First-principles data

CdSnGe2O7 (C2) by r²SCAN -> calculated band gap 2.56 eV
AlGaAsSb(11-20) surface (P3m1), 6.3 Å film by LDA -> electron affinity 4.68 eV
sodium bismuth sulfide(11-20) surface (R-3m), 12.2 Å film by HSE06@PBE -> electron affinity 2.90 eV
niobium monoxide, (110) film, about 8 Å thick by optB88-vdW -> work function 3.74 eV
ZrTiGe2 (P-6m2), (11-20) surface, 7.9 Å film by LDA -> work function 4.32 eV
AlIn2ScN4, (010) film, about 8 Å thick (on the ordered crystal's own axes) by PBEsol -> ionization energy 4.92 eV
PbMgO2 (P4mm) by LDA (VWN) (remark: doubtful: it includes the strain energy of another functional's geometry) -> energy of mixing from PbO and MgO in the P4/nmm structure 60.76 meV/atom
MoW2Te6, sheet by LAK (remark: doubtful: it includes the strain energy of another functional's geometry) -> energy of mixing from MoTe2 and WTe2 as such sheets -1.424 meV/atom
SnTiSe4 (P2/m) by rVV10 -> density of states within about 0.2 eV of the Fermi level 0.345 states/eV per atom
Mo2Se3Te (P3m1), Bi_Se (site 3 of 3), under -1.5% of biaxial strain in the (0001) plane, 1 in 12 by r2SCAN+D3(BJ) (remark: doubtful: the moment doesn't fit the electron count, so bands are partly filled on this k-mesh) -> net spin moment of the cell 0.750 μB, largest spin moment on one atom 0.095 μB
wurtzite SiGe(10-10) surface (P6_3mc), 13.6 Å film, hydrogen-capped by PBEsol -> ionization energy 4.30 eV
PbCdLi2 (Fm-3m), Au_Cd, 1 in 8 by PBE+D3(BJ) (remark: doubtful: it includes the strain energy of another functional's geometry) -> substitution energy -0.33 eV
titanium mononitride(001) surface, 10.5 Å film by vdW-DF-C09 -> work function 2.94 eV; vs observed: TiN (Fm-3m): work function = 3.74 eV (approximate value)
Ba2PCl(11-20) surface (R-3m), 4.6 Å film by PBE -> electron affinity 1.69 eV
ZnCdMg2O4 (R-3m), neutral V_Cd, 32-atom cell by PBEsol -> net spin moment of the cell 1.993 μB, largest spin moment on one atom 0.146 μB
ZrHf (C2/m) by PBE -> density 9.769 g/cm³, mean distance to the nearest neighbour 3.142 Å, lattice constant a 11.63 Å, lattice constant b 3.217 Å, lattice constant c 5.578 Å, β of the conventional cell 118.5 °
AlKSb4 (Pnma), Te_Sb (site 3 of 4), 6.25% Te by PBEsol -> lattice constant a 10.15 Å, lattice constant b 4.349 Å, lattice constant c 17.66 Å, mean distance from the doped site to its 3 nearest neighbours 2.820 Å, change in volume per atom 0.396 %
Ti3NbC4 (Pmmm), Si_C (site 3 of 3), 1 in 16 by PBEsol -> density of states within about 0.4 eV of the Fermi level 0.281 states/eV per atom
GaAlSc8N10 (R-3m) by PBE -> volume 11.0 Å³ per atom
Ga3AlTeSeS2, sheet by PBEsol (remark: doubtful) -> ionization energy 5.16 eV
Bi3Sr, (111) film, about 12 Å thick, with P for the outermost Bi by PBEsol -> mean distance to the nearest neighbour 2.908 Å, height between the outermost atoms 8.449 Å, distance from a replaced site to the nearest atom of the rest of the film 3.052 Å
Zn3Mg5O8 (P-1), neutral V_O (site 3 of 4), 32-atom cell, from the pure elements by PBE -> formation energy 4.66 eV
SrZrAg2Ga2 (Imm2), (100) surface, 6.4 Å film by PBE -> mean distance to the nearest neighbour 2.750 Å, distance between the film's outermost nuclei 5.402 Å, shortest distance between two atoms 2.582 Å
MgZnO2 (P-4m2), Al substituting for Zn, 1 in 8 by PBE+D3(BJ) (remark: doubtful: it includes the strain energy of another functional's geometry) -> substitution energy -2.64 eV